Simulation summary

Crystal & Symmetry & Case & Method & Surface energy [J/m2] \\
\hline
Mg$_{7}$Tl$_{2}$ & #162 & (10$\bar{1}$0) slab & r²SCAN & 0.61 \\